{"compound": "cubic ErTl", "space_group": "Pm-3m", "method": "MS0", "total magnetic moment per atom [Bohr magnetons per atom]": 1.50}
{"compound": "alpha-gadolinium(III) sulfide", "method": "HSE12", "total magnetic moment per atom [Bohr magnetons per atom]": 2.80}
{"compound": "UNi2", "space_group": "P63/mmc", "system": "(10-10) surface, 8.4 Å film", "method": "PBEsol", "total magnetic moment per atom [Bohr magnetons per atom]": 0.49}
{"compound": "monoclinic MnCo2Bi3S6", "space_group": "C2/m", "method": "HSE06", "total magnetic moment per atom [Bohr magnetons per atom]": 0.35}
{"compound": "Ni5O8", "space_group": "C2/m", "system": "(100) surface, 13.5 Å film", "method": "r2SCAN", "remark": "not the ground state", "total magnetic moment per atom [Bohr magnetons per atom]": 0.31}
{"compound": "tetragonal Pd5Ni2", "space_group": "I4/mmm", "method": "r²SCAN+SOC", "total magnetic moment per atom [Bohr magnetons per atom]": 0.45}
{"compound": "rhombohedral GdCuO2 (11-20)", "space_group": "R-3m", "system": "7.2 Å film", "method": "HLE16", "total magnetic moment per atom [Bohr magnetons per atom]": 1.75}
{"compound": "MnZrS3", "space_group": "P21/m", "method": "PBEsol", "total magnetic moment per atom [Bohr magnetons per atom]": 0.96}
{"compound": "tetragonal SrCo2Ga2 (100)", "space_group": "I4/mmm", "system": "4.1 Å film", "method": "HSE06", "total magnetic moment per atom [Bohr magnetons per atom]": 0.70}
{"compound": "tetragonal Hf2CrIn (110)", "space_group": "P4/mmm", "system": "11.5 Å film", "method": "PBEsol", "total magnetic moment per atom [Bohr magnetons per atom]": 0.17}
{"compound": "tetragonal Rh4Co (110)", "space_group": "I4/m", "system": "4.2 Å film", "method": "PBEsol", "total magnetic moment per atom [Bohr magnetons per atom]": 0.89}
{"compound": "FePd2Cu", "system": "(100) slab, about 8 Å thick ({110} on the underlying tetragonal axes), with Ag for the outermost Cu", "method": "LDA", "total magnetic moment per atom [Bohr magnetons per atom]": 0.95}
{"compound": "orthorhombic MnTeMoO6", "space_group": "P21212", "system": "freestanding sheet, 2 layers", "method": "r²SCAN+rVV10", "remark": "not the ground state", "total magnetic moment per atom [Bohr magnetons per atom]": 0.56}
{"compound": "PdNi5", "space_group": "P-6m2", "system": "(11-20) surface, 3.8 Å film", "method": "HSE06", "total magnetic moment per atom [Bohr magnetons per atom]": 0.86}
{"compound": "Fe7Co2", "space_group": "P-3m1", "system": "(0001) surface, 7.3 Å film", "method": "HSE06", "remark": "doubtful: the cells may be in different spin or electronic states, so their differences needn't come from the stated change", "total magnetic moment per atom [Bohr magnetons per atom]": 2.67}
{"compound": "tetragonal lead ferrotantalate (Pb2FeTaO6)", "space_group": "I4/m", "method": "PBEsol", "remark": "not the ground state", "total magnetic moment per atom [Bohr magnetons per atom]": 0.50}
{"compound": "monoclinic PbMn2I6", "space_group": "C2/m", "system": "freestanding sheet, 1 layer", "method": "HSE06+D3", "total magnetic moment per atom [Bohr magnetons per atom]": 1.11}
{"compound": "FeCo4Ge", "system": "(100) slab, about 15 Å thick (on the ordered crystal's own axes)", "method": "HSE06", "total magnetic moment per atom [Bohr magnetons per atom]": 1.74}
{"compound": "tetragonal Co2Pt", "space_group": "I41/amd", "method": "N12", "total magnetic moment per atom [Bohr magnetons per atom]": 1.24}
{"compound": "TaWCo4", "space_group": "P-3m1", "system": "(10-10) surface, 4.0 Å film", "method": "AM05", "total magnetic moment per atom [Bohr magnetons per atom]": 0.35}
{"compound": "tetragonal Mn4Co5Ni", "space_group": "P4/mmm", "method": "PBEsol", "total magnetic moment per atom [Bohr magnetons per atom]": 1.75}
{"compound": "K2NiO2", "space_group": "I4/mmm", "method": "LDA+U", "total magnetic moment per atom [Bohr magnetons per atom]": 0.40}
{"compound": "monoclinic Mn2TiS4", "space_group": "C2/m", "method": "BEEF-vdW", "total magnetic moment per atom [Bohr magnetons per atom]": 0.85}
{"compound": "Ru2AgCuNi2", "space_group": "Pm", "method": "HSE06", "total magnetic moment per atom [Bohr magnetons per atom]": 0.94}